Calculated properties

| compound | symmetry | system | method | remark | result |
|---|---|---|---|---|---|
| hydroxylated (001) surface of monoclinic HfO2 with 7.6 bridging OH groups per nm² | - | O atom (in CHO2; bonded to C, and to Hf of the surface) of reacted HCOOH (split into CHO2 (on Hf) and H (on O)), surface coverage 0.95 nm⁻² | HSE06 ΔSCF on r2SCAN+rVV10 geometries | its lab check passed, but had no case like this; other products may be lower | O 1s binding energy (referenced to the vacuum level of the adsorbate-free surface, calibrated to one measured line) 537.04 eV; O 1s core-level shift with respect to the substrate line 1.73 eV |
| ordered GeSe0.75S0.25 | #2 | Pt substitutional on Ge, ordered alloy, host site 2i (neighbors: 1 × S, 2 × Se, ⟨d⟩ = 2.53 Å) | HSE06 hybrid DFT | - | nearest-neighbour distance dNN of Pt (neighbour: S), charge +1 2.48 angstrom; Pt displacement from the ideal lattice site, charge state +1 0.92 angstrom; nearest-neighbour distance dNN of Pt (neighbour: S), charge 0 2.39 angstrom; Pt displacement from the ideal lattice site, charge state 0 1.37 angstrom; nearest-neighbour distance dNN of Pt (neighbour: Se), charge -2 2.46 angstrom; Pt displacement from the ideal lattice site, charge state -2 0.97 angstrom |
| ordered Hf0.5Zr0.5O2 | #7 | La substitutional on Zr adjacent to a Ta substitutional on Hf, polar orthorhombic phase, Hf and Zr in alternate (001) planes, charge -1, spin 1/2, about C1 symmetry, nucleus: O with 1 Hf at 2.07 Å, 2 Zr at 2.19 to 2.20 Å and 1 Ta at 2.30 Å, 2.3 Å from the atom with the most spin | DD-PBE0 on HSE06 geometries | - | isotropic hyperfine interaction with the oxygen-17 nucleus 0.17 MHz; anisotropic ¹⁷O hyperfine coupling constant b (A∥ = a + 2b) -3.25 MHz; Voronoi spin population of the atom 0.033 electrons |
| Ti2AlC | P63/mmc | interstitial He, most stable site, He next to 2 Ti and 3 Al | r2SCAN meta-GGA | - | He Bader charge -0.15 e; QTAIM atomic basin volume of He 5.8 Å^3 |
| HfCp(NMe2)3 adsorbed on fluorinated rutile SnO2(110), with 4.7 terminal F and 4.7 bridging F per nm² | - | molecularly adsorbed at 0.78 per nm² | r2SCAN+rVV10 | the gap nearly closes, so it's sensitive to the cell and method; at best metastable, as a reacted form is lower in r2SCAN+rVV10 | closest nonbonded contact between adsorbate H and surface F 2.26 angstrom; largest change in d(Hf–N) from the free to the adsorbed molecule 0.128 angstrom; largest change in d(Hf–C) from the free to the adsorbed molecule -0.078 angstrom; largest C-C bond length change, adsorbed minus free molecule 0.011 angstrom |
| GaN(0001), with three Cl for every four top Ga atoms | - | ligand transfer Cl* + HCOOH → HCOO* + HCl, which hands HCOO to a top Ga atom (originally bonded to 3 N and 2 Cl), 1.05 nm² cell | RPBE//r2SCAN+rVV10 | not checked against measurements; other bonds change too; the polar slab has an unscreened field | reaction energy from the separated reactants to the adsorbed products, before desorption 1.55 eV |
| α-cristobalite SiO2(101) surface with 4.9 single silanol groups per nm² | - | band of the Hf-O stretch of OH bonded to Al and Hf (mixed with the Al-O stretch of OH bonded to Al and Hf; one mode per cell) at the reacting site after the step Hf-O-H* + AlMe3 → Hf-O-AlMe2* + CH4 (earlier: HfCl4 binds at O-H and loses Cl as HCl, then H2O replaces the grafted group's Cl with OH, releasing HCl (three times)), 1.6 nm² supercell | DFT (PBEsol) | not checked against measurements; the product may have lower forms | absolute IR intensity A per cell (E-field perpendicular to the surface) 27 km/mol |
| reconstructed fluorinated rutile TiO2(110) with terminal and bridging F, after replacing 2.6 O per nm² by 2 F each | - | surface unit cell of 1.15 nm² | r2SCAN+rVV10 | a rebuilt layer, which a real surface needn't reach; sensitive to the slab's thickness | E_VBM − E_vac for the upper half of the slab -9.23 eV; LUMO energy of the top half of the slab with respect to the vacuum level -5.95 eV |
| SiH3SiHSiH3/CoSi2(111) (Si-terminated) with 3.4 EtCp/nm² preadsorbed | - | 1.49 nm² surface supercell | rev-vdW-DF2 | an adsorbate has partly split; the layer has a lower arrangement that the search missed | shortest bond from adsorbate Si to surface Si 2.33 angstrom; minimum bond length from adsorbed-species silicon to surface cobalt 2.25 angstrom; minimum bond length from adsorbed-species hydrogen to surface cobalt 1.51 angstrom; longest Si-H bond length in the adsorbate 1.89 angstrom; largest Si-Si bond length inside the adsorbate 2.69 angstrom |
| heavily aluminum-doped GaN (P63mc, 6.25% of the gallium replaced, 2.7×10²¹ dopant atoms/cm³) | - | periodic neutral impurities, r2SCAN lattice of the undoped host, spin-orbit coupling neglected | r2SCAN meta-GGA | not checked against measurements | v_doped/v_undoped (conduction band velocity, supercell folding corrected, at the filling level for one electron per dopant) 1; Bloch spectral weight of the unfolded CB where EF would lie if each dopant donated one electron 99 %; Al character of the conduction band at the Fermi level corresponding to one electron per dopant 0.8 %; site-projected conduction-band weight (replaced atom, before doping, at the level reached with one electron per dopant) 2.2 % |
| Ga3-coordinated O that takes the place of an As dangling-bond atom near the interface of HfO2 deposited on GaAs(110) | - | d = 1.1 Å from interface 2 into GaAs, lower GaAs(110)/HfO2 interface | TASK | one site in one model; a metastable level in HSE06; the defect moves or rebonds away from this site; includes a wider rearrangement of the stack; the carrier is trapped on other atoms nearby; the same calculation in HSE06 missed its lab check | (-1/-2) charge transition level above the VBM of GaAs 0.12 eV |
| layered hexagonal (held flat) GaN with Ca on 16.7% of the cation sites and Sn on 16.7% of the cation sites | - | stress-free, one quasi-random Ga32Ca8Sn8N48 cell | HSE06 on r2SCAN+rVV10 geometries | this method missed its lab check | theoretical band gap (counting any defect levels) 1.57 eV |